crystal, space group, system, theory, result
silica (SiO₂), "P6₃22, #182", "+2.4% biaxial strain in the (0001) plane, other dimensions held", non-SCC DFTB (tight binding), strain energy Es 3.544 meV/atom; average in-plane stress (tensile positive) 1.571 GPa
zinc oxide (ZnO), "P4₂/mnm, #136", +2% uniaxial strain along [001], RPBE, strain energy Es 1.642 meV/atom; tension-positive uniaxial stress 2.223 GPa
AlInO3, R-3c, "+2% biaxial strain in the (0001) plane, other dimensions held", PBE, strain energy Es 12.09 meV/atom; average in-plane stress (tensile positive) 9.445 GPa
HfPtSi₂, "Pmn2₁, #31", +1.5% biaxial strain in the (100) plane, PET-OMat-S (machine-learned potential), strain energy Es 3.189 meV/atom; average in-plane stress (tensile positive) 2.207 GPa